{"formula": "WSSe", "sg": "R3m", "xc": "optB88-vdW", "cell volume per atom [Å^3/atom]": 20}
{"formula": "TaVC", "sg": "P3m1", "xc": "r²SCAN", "cell volume per atom [Å^3/atom]": 12}
{"formula": "Ru2 Ta1 Ti1", "sg": "P4/mmm, No. 123", "case": "+1% uniaxial strain along [001]", "xc": "GGA-PBE", "average lateral strain [%]": -0.423}
{"formula": "NbSnBi", "sg": "Cc", "xc": "GGA-PBE", "average DOS within approximately ±0.4 eV of the Fermi level [states/eV per atom]": 0.461}